According to r2SCAN meta-GGA, Y2RhSi3 (No. 191) has a resistivity–mean free path product along the worst axis of 25.3 ×10⁻¹⁶ Ω m².
At the r2SCAN with spin–orbit coupling level, LiBiIn2O6 (No. 146) shows a SOC-induced valence-band spin splitting of 2 meV, a spin splitting of the conduction band of 0.00 meV and a CB spin-splitting coefficient α of 0.08 eV Å.
At the r2SCAN meta-GGA level, ScPO4 (scandium phosphate) (No. 186) shows an effective mass of holes in the a–b plane of 3.1 mₑ and a hole effective mass along c of 2.5 mₑ.
At the r2SCAN+rVV10 level, Sc2H2BrCl3 (No. 156) shows a barycentre of the filled part of the Cl 3p band referenced to the valence band edge Ev of -2.99 eV.